{"compound": "trigonal HfSTe", "space_group": "P3m1", "system": "sheet, 2L", "method": "PBE+D3(BJ)", "average nearest-neighbour interatomic distance [Å]": 2.649, "vertical height h between the lowest and highest atoms [Å]": 9.496, "mean spacing of neighbouring layers [Å]": 6.269}